## interstitial-type O defect near the boundary of non-crystalline HfO₂ on non-crystalline In₃GaZn₂O₈, interface 2, 0.5 Å into a-In₃GaZn₂O₈, bonds to 1 Hf + 1 O + 2 Zn (q = 0) and to 2 Hf + 1 Zn (q = -2)
TASK results
remark: one site in one model; the glass itself may hold the carrier; includes a wider rearrangement of the stack; the defect moves or rebonds away from this site; the same calculation in HSE06 missed its lab check
Fermi level above the amorphous In₃GaZn₂O₈ VBM at which charge states 0 and -2 have equal formation energy: 0.66 eV

## argutite (GeO₂), Rh_Ge, ground-state configuration in each charge state
r2SCAN results
remark: the supercell may bias an open shell's anisotropy; not checked against measurements
dE_f/dε_∥ ((001) biaxial strain, tension positive, charge state +1, E_F = E_VBM): -37 meV/%
strain derivative of the defect formation energy under uniaxial tension along [100], charge state +1, Fermi level at the VBM: -10 meV/%

## amorphous SiC:H with a hydrogen content of 42 at.% (simulation cell Si₄₀C₄₄H₆₀), reaction Si-Si + CH3OH → Si-OCH3 + H-Si of one molecule with one Si-Si bond, at one 2.39 Å bond picked for a low transition state, with the attacked Si bonded to 2 C and 2 Si, and the leaving Si to 1 H, 2 C and 1 Si at angles of 98°, 116° and 116° to the bond, before the molecule comes
r2SCAN+rVV10 results
remark: the glass is a bond-switching model
Bader effective charge of the Si being attacked: 1.65 e
Bader charge on the leaving Si atom: 2.00 e

## product complex of the gas-phase ligand exchange Cu(iPr-amd) + SiH(CH3)3 → CuH + Si(CH3)3(N(C(CH3)(NCH(CH3)2))(CH(CH3)2)), singlet; iPr-amd: N,N'-diisopropylacetamidinate
r2SCAN-D4//ωB97X-D3(BJ) results
remark: not checked against measurements
enthalpy relative to the separated reactants at 298 K: -146.1 kJ/mol

## GaN (gallium nitride), V_Ga-Al_Ga complex, net magnetization 2 μB (q = +1), 3 μB (q = 0), metastable geometry for q = +1
DD-r2SCAN results
remark: may be a broken-symmetry spin state; the spin is unsure; such values missed their lab check
Franck–Condon relaxation energy in charge state +1 after a vertical transition from charge state 0: 0.58 eV
S_HR in charge state +1, from the geometry of charge state 0: 13
ħΩ (charge +1, +1/0 configuration coordinate): 37 meV
Franck–Condon relaxation energy in charge state 0 after a vertical transition from charge state +1: 0.42 eV
S_HR in charge state 0, from the geometry of charge state +1: 9.5
ħΩ (charge 0, +1/0 configuration coordinate): 34 meV

## gaseous Hf(NH2)2, name: diamidohafnium
binary-encounter-Bethe (BEB) theory on G0W0 levels//ωB97X-D3(BJ) results
remark: not checked against measurements; the spin-orbit correction may lower a closed shell slightly too much
total electron-impact ionization cross section Q_ion(50 eV): 12.0 Å²
total electron-impact ionization cross section Q_ion(70 eV): 12.1 Å²
total electron-impact ionization cross section Q_ion(100 eV): 11.4 Å²
total electron-impact ionization cross section Q_ion(200 eV): 8.75 Å²
total electron-impact ionization cross section Q_ion(500 eV): 5.05 Å²
total electron-impact ionization cross section Q_ion(1000 eV): 3.04 Å²

## interstitial O near the interface of amorphous HfO2 on amorphous InGaZn4O7, 0.3 Å into the amorphous HfO2 from interface 2, bonded to 1 O at charge +2, bonded to 1 Hf + 1 In + 1 Zn at charge -2
HSE06 results
remark: one site in one model; the glass itself may hold the carrier; includes a wider rearrangement of the stack; not converged with the cell's size; its depth differs with its charge; this method missed its lab check
Fermi level above the amorphous InGaZn₄O₇ VBM at which charge states +2 and +1 have equal formation energy: 0.70 eV
thermodynamic transition level (+2/+1), energy below the conduction band minimum of amorphous InGaZn₄O₇: 1.77 eV
Fermi level above the amorphous HfO₂ VBM at which charge states +2 and +1 have equal formation energy: 0.71 eV
thermodynamic transition level (+2/+1), energy below the conduction band minimum of amorphous HfO₂: 4.84 eV

## bare RuAl(110), ordered monolayer of C6H6O (R-OH → RO* + ½ H2, R = phenyl), 3.99 molecules per nm², 2 per cell
optB88-vdW on rev-vdW-DF2 geometries results
remark: this kind of calculation missed its lab check; r2SCAN+rVV10's magnetism here may be an artefact; such changes were mostly too negative; noisy by about 0.05 eV
work-function modification Δϕ due to the coating: -1.23 eV

## RhAl (space group Pm-3m), In migration by the vacancy mechanism, on Rh's site, paired with a vacancy of Rh
r2SCAN results
remark: not checked against measurements; an upper bound; activation energies built on it missed their lab check
E_m (3D): 3.51 eV
E_saddle,max (solute hops) − E_min (solute–vacancy pair): 1.10 eV

## AlN (aluminum nitride), Ca_Al-B_Al complex, charge -1, atom: N with 1 B at 1.45 Å, 2 Al at 1.87 Å and 1 Ca at 2.24 Å, 1.5 Å from the defect
r2SCAN results
ground-state q_Bader(N): -2.28 e
shift in the QTAIM atomic charge of N from its value in the defect-free crystal: 0.12 e

## Ga vacancy decorated with 3 H atoms near the Al₂SiO₅/GaN(0001) interface, Al₂SiO₅/GaN interface 1, gallium-polar (0001) orientation of the GaN, 3.5 Å into the GaN
HSE06 results
remark: one site in one model
total spin magnetic moment (q = +1): 1 μ_B
max. Hirshfeld spin per atom (N, q = +1): 0.73 μ_B

## cubic Y₂O₃, Co_Y, at the Y site with 6 O neighbors (average distance 2.28 Å), spin moment 4 μB in the 0 charge state and 3 μB in the -1 charge state
HISS results
remark: the carrier changes its orbital on the way; a real capture probably passes through an excited state; such barriers missed their lab check, and real ones can be far lower
classical electron capture barrier at charge 0 from the configuration coordinate diagram: 1.61 eV
electron capture barrier from Marcus theory (initial charge state 0): 1.53 eV

## Se vacancy with added NH near the interface of amorphous HfO2 on monolayer WSe2, interface 1, 1.6 Å deep in the monolayer WSe₂
r2SCAN+rVV10 results
remark: one site in one model; this method missed its lab check
N-H bond length, charge state 0: 1.016 Å
nitrogen–hydrogen harmonic stretching wavenumber, charge state 0: 3460 1/cm
anharmonic N-H stretch wavenumber, charge state 0: 3287 1/cm
harmonic N–D stretching frequency, charge state 0: 2528 1/cm
anharmonic N-D stretch wavenumber at charge state 0: 2436 1/cm

## oxygen vacancy near the interface of (0001)-oriented Al₀.₂₅Ga₀.₇₅N with Al₂O₃, 1.1 Å into the amorphous Al2O3 from interface 2, the N face, (000-1), of Al0.25Ga0.75N against Al2O3, total charge +2, reaction: among the atoms of H in the O vacancy + H on a nearby anion, a step that breaks Al-O, Al-O, O-Al and O-H and forms O-H
HISS results
remark: one path at one site in one model; a more direct path may be much lower; not checked against measurements
energy barrier from the initial state to the transition state: 1.88 eV
reverse activation energy: 2.34 eV

## Cl transfer to the surface (SiCl₂* → SiCl* + Cl*) on the Si-terminated Mo₃Si(110) slab with a preadsorbed N layer of 14.8 atoms nm⁻², 1.35 nm² of surface per periodic cell
harmonic transition-state theory on r2SCAN+rVV10//rev-vdW-DF2 results
remark: the same calculation in rev-vdW-DF2 missed its lab check on clean surfaces' barriers; the surface itself rearranges; the layer has a lower arrangement that the search missed; may include a further rebuilding of the surface
200 °C forward rate constant, log10(k/s⁻¹): 4.3
300 °C forward rate constant, log10(k/s⁻¹): 5.7
400 °C forward rate constant, log10(k/s⁻¹): 6.8

## ZnO (P63mc) at a doping level of 1.2×10²¹ cm⁻³ (2.78% substitution of Zn by Tl), neutral dopants on a regular lattice, r2SCAN cell of the dopant-free crystal, SOC off
TASK on r2SCAN geometries results
remark: not checked against measurements; its carriers are neither clearly free nor bound; the conduction band edge is ill-defined
shift of the lowest majority-spin component of the split CBM relative to the undoped CBM: -0.844 eV
fraction of the majority-spin conduction-band-edge spectral weight in the lowest of its split levels: 58 %
2nd-lowest majority-spin CBM sublevel shift (doped minus undoped): 0.771 eV
share of spectral weight in the second-lowest sublevel of the split CBM, majority spin: 40 %

## molybdenite (MoS₂) (space group #194), N_S, total magnetic moment 1 μB for q = 0 and 0 μB for q = -1
HSE06 results
remark: from an extrapolated curve; such barriers missed their lab check, and real ones can be far lower
classical hole capture barrier at charge -1 from the configuration coordinate diagram: 0.45 eV

## HfSiO4 (space group I41/amd), Si on Hf's site next to Y on Hf's site, charge -1, Cs symmetry, local vibrational mode: the only one, mostly of atoms other than the defect's Si, in a phonon gap
RPBE at r2SCAN's lattice results
remark: its lab check passed, but had no case like this
harmonic wavenumber for a supercell of 96 lattice sites with single-k-point sampling: 708 1/cm

## Al8SbAs7 (space group F-43m), Te on As's site, an ordered alloy, on the 24g site with 4 Al neighbours at a mean 2.47 Å, with the pure elements as reservoirs
HSE06 results
remark: not checked against measurements
formation energy with the Fermi level at midgap: 0.31 eV
preferred defect charge q with the electron chemical potential at mid-gap: 1 e
E_form at the VBM (q = +1): -0.53 eV

## an extra Au atom in hydrogenated amorphous silicon carbonitride (SiCN:H) with 39% H, charge 0, mean over cells' lowest sites
r2SCAN results
remark: this method missed its lab check; the glass is a bond-switching model; charge or spin leaves the guest in some cells
nearest-neighbour distance from Au: 1.74 Å

## amorphous In₂O₃ (a-In₂O₃), O atom (of a hydroxyl; neighbours In at 2.19 Å (which has 6 O), In at 2.32 Å (6 O), In at 2.43 Å (7 O); H at 0.976 Å; 0.98 Å from the defect) at interstitial H (charge +1; as a hydroxyl; nearest metals In at 2.4 Å, In at 2.7 Å, In at 2.7 Å, In at 2.8 Å and In at 2.8 Å)
LAK ΔSCF on r2SCAN geometries results
remark: a learned potential made the glass; without the cell's charged background, about 0.2 eV higher per unit of positive charge
oxygen 1s core-level binding energy minus its mean value in the film without defects: 1.54 eV

## Hf₀.₅Zr₀.₅O₂:La (Pca2₁, 12.5% cation-site substitution, 3.12% of O sites vacant for charge balance), epitaxially strained to the (001) plane of the polar phase at 0% biaxial strain, in its own lowest-energy orientation, single Hf₁₄Zr₁₄La₄O₆₂ SQS
r2SCAN+rVV10 results
remark: not checked against measurements
shortest axis of the pseudocubic unit cell: 5.112 Å
intermediate pseudo-cubic cell parameter: 5.161 Å
longest edge of the pseudocubic cell: 5.287 Å

## GaF3(01-12) with one added GaF3 unit, reaction GaI2* + F* + SiI4(g) → GaI3* + SiFI3(g) at the added Ga atom (originally bonded to 6 F), 2.01 nm² cell
HSE06-D3(BJ)//r2SCAN+rVV10 results
remark: not checked against measurements; a state may be metastable
reaction energy of the ligand's uptake: -0.66 eV

## SiHClI₂ + HI → SiHI₃ + HCl (gas-phase protonolysis)
transition-state theory with Eckart tunneling on PW6B95-D3(BJ)//ωB97X-D3(BJ) results
remark: the same calculation in ωB97M-V missed its lab check on rates
log10 of the high-pressure-limit rate constant (cm³ molecule⁻¹ s⁻¹) at 100 °C: -35.6
log10 of the high-pressure-limit rate constant (cm³ molecule⁻¹ s⁻¹) at 200 °C: -30.9
log10 of the high-pressure-limit rate constant (cm³ molecule⁻¹ s⁻¹) at 300 °C: -27.8
log10 of the high-pressure-limit rate constant (cm³ molecule⁻¹ s⁻¹) at 400 °C: -25.6